DFT results

Task: estimate the r2SCAN+rVV10 with HSE06 band edges result for CuAu(101) bonded to berlinite-structured AlPO4(10−12).
Answer: n-type SBH 3.51 eV

Task: estimate the HSE06+SOC result for hole-type charge carriers in rubidium hexachloroplatinate (No. 225).
Answer: Seebeck coefficient at 900 K and a carrier concentration of 1e+18 cm⁻³ 814 μV/K, Seebeck coefficient at 900 K and a carrier concentration of 1e+19 cm⁻³ 616 μV/K, Seebeck coefficient at 900 K and a carrier concentration of 1e+20 cm⁻³ 417 μV/K and Seebeck coefficient at 900 K and a carrier concentration of 1e+21 cm⁻³ 217 μV/K

Task: estimate the r2SCAN+SOC result for hole-type charge carriers in Bi10O12(SeO4)3 (No. 5) (remark: The holes are so heavy that they may hop rather than move in bands, which the calculation assumes).
Answer: maximum PF/τ at room temperature 6.9 ×10¹⁰ W/(m K² s), maximum PF/τ at 600 K 8.5 ×10¹⁰ W/(m K² s) and maximum PF/τ at 900 K 9.2 ×10¹⁰ W/(m K² s)

Q: What does r²SCAN give for YHfPt (No. 129)?
A: The Pt-site Vzz is 0.77 ×10²¹ V/m² and the electric field gradient asymmetry η at the platinum nucleus is 0.00.

Q: What does HSE06 give for interstitial Ag in amorphous LaAlO3 (remark: this method failed its lab check; a learned potential made the glass)?
A: The σ of ε(+3/+2) − E_VBM over sites is 0.65 eV and the σ of ε(+3/+1) − E_VBM over sites is 0.24 eV.

Task: estimate the r2SCAN+SOC result for RbBaMnS4 (No. 11).
Answer: MAE/V 0.0051 MJ/m³ and anisotropy energy E_ani 0.0061 meV per magnetic atom

Q: What does r²SCAN give for SrHf4(PO4)6 (No. 148) (T = 300 K)?
A: The median free path of the heat carriers is 7.9 nm and the median relaxation time τ of the heat carriers is 3.1 ps.

Q: What does r²SCAN give for CaIrGe2Si (No. 107)?
A: The Ir-site Vzz is -3.35 ×10²¹ V/m² and the electric field gradient asymmetry η at the iridium nucleus is 0.00.